Calculated properties

BaPbTi2O6 [I4mm]; DFT (PBEsol); volume 12.7 Å³ per atom
ZrGeSi [C2/c]; PET-OMat-S (machine-learned potential); energy of formation -0.55 eV per atom
LiMg2Sn [Cm]; MACE-MPA-0 (machine-learned potential); volume 22.1 Å³ per atom
GaAlB2N4 [P3m1]; DFT (PBE); mean electron mass 0.48 electron masses